| Crystal | Symmetry | System | measured | Theory | Remark | Calculated VBM–CBM gap [eV] |
|---|---|---|---|---|---|---|
| PdSiTe4 | C2/m | - | - | r2SCAN+rVV10 | - | 0.00 |
| Cu4La3P4O2 | No. 139 | - | - | r2SCAN | - | 0.00 |
| AlTi2C | No. 166 | - | AlTi2C (MAX phase): band gap 0 eV (metallic, no gap) | r2SCAN | - | 0.00 |
| V0.75Sn0.25O2 | No. 51 | randomly mixed alloy | - | HSE06 | The cell didn't keep the structure that is given, since the atoms of one kind of site moved 0.18 Å together, so its values are those of a distorted form | 1.98 |
| Pt0.629Po0.371S2 | No. 164 | randomly mixed alloy | - | HSE06 | - | 1.37 |
| Al4BaSe7 | No. 7 | - | - | r2SCAN+rVV10 | - | 2.89 |
| Bi1.25Sb0.75S3 | Pnma | random alloy | - | HSE06 | - | 1.95 |
| BaMo0.7Zr0.3(PO4)2 | No. 2 | randomly mixed alloy | - | HSE06 | - | 2.08 |